Simulation summary

Crystal, Symmetry, System, Theory, Remark, Typical nearest-neighbour B–B separation [Å], Typical nearest-neighbor distance from B to Al [Å], Typical nearest-neighbor distance from B to Ni [Å], Typical nearest-neighbour Al–Al separation [Å], Typical nearest-neighbor distance from Al to Ni [Å], Typical nearest-neighbour Ni–Ni separation [Å]
NiAl, Pm-3m, "randomly placed B atoms on Al sites, 11.8 per 100 lattice sites, or 24% of the Al sites", PBEsol, the lattice partly rebuilt itself on relaxing; not fully relaxed, 3.19, 2.47, 2.04, 2.68, 2.38, 2.53